Calculated properties

BEEF-vdW on rescaled rev-vdW-DF2 geometries predicts that Cl(ads) on the Si-terminated (10$\bar{1}$2) face of TaSi$_2$ (Cl areal density 1.0 nm⁻², minimum-energy site) (remark: the same calculation in rev-vdW-DF2 missed its lab check on pure metals; a host atom moved far off its site) has a reaction energy of HCl(g) → Cl* + ½ H$_2$(g), negative if exothermic of -1.14 eV.
rev-vdW-DF2//r2SCAN+rVV10 predicts that the reaction InCH3(g) → InCH3* (adsorption of a growth species) on clean (110) surface of AlSb (periodic surface cell, 1.61 nm²) (remark: not checked against measurements) has an E$_{ad}$ (< 0 for a bound adsorbate) of -1.59 eV.
rev-vdW-DF2 on r2SCAN+rVV10 geometries gives one He atom on free-standing monolayer 1H-WS2 with a vacancy of one W and three of its S neighbours (cut from the upper face) (remark: r2SCAN+rVV10 missed its lab check on the few such cases measured; the defect has reconstructed, with an atom moved to another site) a signed depth of the upper-side physisorption well (negative if bound) of -0.027 eV and an adsorption energy (in its physisorption well on the way out below, negative if bound) of -0.032 eV.
RPBE-D3(0) on r2SCAN+rVV10 geometries gives one H2S molecule on free-standing monolayer h-BN with a 16-atom hole (four rings, fused as in pyrene) whose 10 rim atoms each carry one H (the relaxed defect's two sides differ, and one is called the upper) (remark: r2SCAN+rVV10 missed its lab check on the few such cases measured) a signed depth of the upper-side physisorption well (negative if bound) of -0.340 eV.
BEEF-vdW on rescaled rev-vdW-DF2 geometries gives the atomic C adsorbate on the NiSi (010) facet terminated by both Ni and Si (cell convention b < a < c, C, 1.7 nm⁻², minimum-energy site) (remark: the same calculation in rev-vdW-DF2 missed its lab check on pure metals) an E$_{ad}$ for CH$_4$(g) → C(ad) + 2 H$_2$(g) (E$_{ad}$ < 0 exothermic) of 1.82 eV.